CrMoO6 (P4mm) | PET-OMAD-S (machine-learned potential) (remark: without LO-TO splitting) | highest-frequency Γ mode without LO–TO splitting 1047 cm⁻¹
cubic RbGeBr3 (Pm-3m) | PBE+D3(BJ) (remark: without LO-TO splitting) | highest-frequency Γ mode without LO–TO splitting 81 cm⁻¹